Simulation summary

When InRhCl6 (space group C2) is calculated with r²SCAN+rVV10 shifted to the HSE06 gap, the direct absorption onset at α = 1 μm⁻¹ is 3.70 eV, the calculated E_onset − E_g is 0.28 eV, the direct absorption onset at α = 10 μm⁻¹ is 3.83 eV, the direct-transition absorption coefficient α(589 nm) is 0.00 per μm and the ideal PCE at 0.5 μm absorber thickness (direct transitions only) is 0.6 %. We ran r²SCAN+rVV10 shifted to the HSE06 gap on KHgI3 (space group Pna2_1) and found that its direct absorption onset at α = 1 μm⁻¹ is 2.93 eV, its calculated E_onset − E_g is 0.05 eV, its direct absorption onset at α = 10 μm⁻¹ is 3.38 eV, its direct-transition absorption coefficient α(589 nm) is 0.00 per μm and its ideal PCE at 0.5 μm absorber thickness (direct transitions only) is 5.4 %. When Li2BaPa2O7 (space group I4/mmm) is calculated with r²SCAN shifted to the HSE06 gap with spin–orbit coupling, the direct absorption onset at α = 1 μm⁻¹ is 5.03 eV, the calculated E_onset − E_g is 0.51 eV, the direct absorption onset at α = 10 μm⁻¹ is 5.85 eV, the direct-transition absorption coefficient α(589 nm) is 0.00 per μm and the ideal PCE at 0.5 μm absorber thickness (direct transitions only) is 0.0 %. When Na6CrCl8 (space group I4/mmm) is calculated with r²SCAN+U shifted to the HSE06 gap, the direct absorption onset at α = 1 μm⁻¹ is 3.24 eV, the calculated E_onset − E_g is 0.09 eV, the direct absorption onset at α = 10 μm⁻¹ is 6.77 eV, the direct-transition absorption coefficient α(589 nm) is 0.00 per μm and the ideal PCE at 0.5 μm absorber thickness (direct transitions only) is 0.9 %. When NaYCr2O8 (space group I-4m2) is calculated with r²SCAN shifted to the HSE06 gap, the direct absorption onset at α = 1 μm⁻¹ is 3.67 eV, the calculated E_onset − E_g is 0.16 eV, the direct absorption onset at α = 10 μm⁻¹ is 4.11 eV, the direct-transition absorption coefficient α(589 nm) is 0.00 per μm and the ideal PCE at 0.5 μm absorber thickness (direct transitions only) is 0.6 %. When K2NaBiF6 (space group P21/c) is calculated with r²SCAN shifted to the HSE06 gap with spin–orbit coupling, the direct absorption onset at α = 1 μm⁻¹ is 5.54 eV, the calculated E_onset − E_g is 0.04 eV, the direct absorption onset at α = 10 μm⁻¹ is 5.54 eV, the direct-transition absorption coefficient α(589 nm) is 0.00 per μm and the ideal PCE at 0.5 μm absorber thickness (direct transitions only) is 0.0 %. We ran r²SCAN shifted to the HSE06 gap on YAuOSe (space group P2_1) and found that its direct absorption onset at α = 1 μm⁻¹ is 2.98 eV, its calculated E_onset − E_g is 0.29 eV, its direct absorption onset at α = 10 μm⁻¹ is 3.30 eV, its direct-transition absorption coefficient α(589 nm) is 0.00 per μm and its ideal PCE at 0.5 μm absorber thickness (direct transitions only) is 5.0 %. When Tl2NpBr2Cl4 (space group C2/m) is calculated with r²SCAN+rVV10 shifted to the HSE06 gap, the direct absorption onset at α = 1 μm⁻¹ is 4.07 eV, the calculated E_onset − E_g is 0.80 eV, the direct absorption onset at α = 10 μm⁻¹ is 5.13 eV, the direct-transition absorption coefficient α(589 nm) is 0.00 per μm and the ideal PCE at 0.5 μm absorber thickness (direct transitions only) is 0.6 %. We ran r²SCAN+rVV10 shifted to the HSE06 gap on Ca(OH)I·4H2O (space group P-1) and found that its direct absorption onset at α = 1 μm⁻¹ is 4.52 eV, its calculated E_onset − E_g is 0.11 eV, its direct absorption onset at α = 10 μm⁻¹ is 5.82 eV, its direct-transition absorption coefficient α(589 nm) is 0.00 per μm and its ideal PCE at 0.5 μm absorber thickness (direct transitions only) is 0.0 %. We ran r²SCAN+rVV10 shifted to the HSE06 gap on C12H18N2O3S (space group P-1) and found that its direct absorption onset at α = 1 μm⁻¹ is 5.01 eV, its calculated E_onset − E_g is 0.04 eV, its direct absorption onset at α = 10 μm⁻¹ is 5.06 eV, its direct-transition absorption coefficient α(589 nm) is 0.00 per μm and its ideal PCE at 0.5 μm absorber thickness (direct transitions only) is 0.0 %. We ran r²SCAN+U shifted to the HSE06 gap on FrNiO2 (space group C2/m) and found that its direct absorption onset at α = 1 μm⁻¹ is 3.08 eV, its calculated E_onset − E_g is 0.01 eV, its direct absorption onset at α = 10 μm⁻¹ is 3.09 eV, its direct-transition absorption coefficient α(589 nm) is 0.00 per μm and its ideal PCE at 0.5 μm absorber thickness (direct transitions only) is 3.7 %. When CsRa2Ni2F9 (space group R3m) is calculated with r²SCAN+U shifted to the HSE06 gap, the direct absorption onset at α = 1 μm⁻¹ is 6.41 eV, the calculated E_onset − E_g is 0.04 eV, the direct absorption onset at α = 10 μm⁻¹ is 6.70 eV, the direct-transition absorption coefficient α(589 nm) is 0.00 per μm and the ideal PCE at 0.5 μm absorber thickness (direct transitions only) is 0.0 %.